Calculations on the Mg(V) defect in ordered VCl1.5Br1.5 in No. 189 (1 in 6) with BEEF-vdW (remark: doubtful: it includes the strain energy of another functional's geometry) yield a substitutional energy of -0.88 eV. With DFT (PBEsol), we obtain for a (100) slab of Cd2ZnSeTe2 in No. 36 (6.6 Å film) an ionisation energy of 5.54 eV. With DFT (r2SCAN), we obtain for the V(In)× defect (site 3 of 3) in ordered In1.5Ga0.5S2Te in No. 8 (30-atom cell) (remark: doubtful: a missing or small moment may come from starting with too little spin, or none) an average DOS within approximately ±0.4 eV of the Fermi level of 0.159 states/eV per atom. Calculations on the O(i)× defect in ZnNbF6 in No. 149 (24-atom cell) with r2SCAN+D3(BJ) yield an average DOS within approximately ±0.4 eV of the Fermi level of 0.548 states/eV per atom. With r2SCAN+D3(BJ), we obtain for AgHg2GaSe2S2 in No. 42 (remark: doubtful: it includes the strain energy of another functional's geometry) a mixing enthalpy with respect to I-42m AgHg2GaSe4 and I-42m AgHg2GaS4 of 4.588 meV/atom. With optB88-vdW, we obtain for the Ca(Sr) defect in SrSiO3 in No. 221 (1 in 8) (remark: doubtful: it includes the strain energy of another functional's geometry) a substitutional energy of -0.37 eV. With DFT (PBEsol), we obtain for a (110) slab of TiNb2Mo3 in No. 38 (7.8 Å film) an average DOS within approximately ±0.2 eV of the Fermi level of 1.162 states/eV per atom. With DFT (PBEsol), we obtain for the (010) surface of La2NiAgZn in P21/m (4.5 Å film) a work function φ of 3.06 eV. Calculations on Sb substituting for Te (site 4 of 6) in Zn7SeTe6 in R3m (1 in 18) with DFT (r2SCAN) (remark: doubtful: the moment doesn't fit the electron count, so bands are partly filled on this k-mesh) yield a cell spin magnetic moment of 0.550 Bohr magnetons and a maximum local spin moment of 0.081 Bohr magnetons. With hybrid DFT (HSE06), we obtain for the (100) surface of RhNi3 in I4/mmm (5.3 Å film) a theoretical band gap of 0.00 eV. Calculations on CaRuZn in No. 12 with r2SCAN+SOC yield an average DOS within approximately ±0.4 eV of the Fermi level of 0.577 states/eV per atom. With vdW-DF2, we obtain for K4InBrCl4 in No. 8 (remark: doubtful: it includes the strain energy of another functional's geometry) a mixing enthalpy with respect to I4/m K4InBr5 and I4/m K4InCl5 of 4.049 meV/atom. Calculations on a neutral Si-on-Co antisite in Hf2ZrCo4Si4 in Immm (33-atom cell) with vdW-DF-cx yield an average DOS within approximately ±0.4 eV of the Fermi level of 0.563 states/eV per atom. Calculations on Pd substituting for Au in BaAu2Ga2 in I4/mmm (1 in 10) with PET-OMAD-S (machine-learned potential) yield a substitutional energy of -0.10 eV. Calculations on the Au(W) defect in hexagonal WC in No. 187 (1 in 18) with DFT (LDA) (remark: doubtful: it includes the strain energy of another functional's geometry) yield a substitutional energy of 5.68 eV. With DFT (PBEsol), we obtain for Ir substituting for Ag in Ag2O3 in Fdd2 (1 in 12) a substitutional energy of -1.53 eV.